As measured, unstrained GeO2 (rutile, P42/mnm) has a band gap of 4.68 eV. Calculations on rutile GeO2 in P42/mnm (+2% uniaxial strain along [001], other dimensions held) with GW (G₀W₀@PBE) yield a theoretical band gap of 2.84 eV.